Fe9Pt in P-6m2, lattice parameters set to Ru9Pt values; PBEsol; average DOS within approximately ±0.2 eV of the Fermi level 1.448 states/eV per atom; spin polarisation near the Fermi level -74.88 %; maximum local spin moment 2.744 Bohr magnetons
BaPdC2O6 in R-3m; r2SCAN-L; average DOS within approximately ±0.2 eV of the Fermi level 0.251 states/eV per atom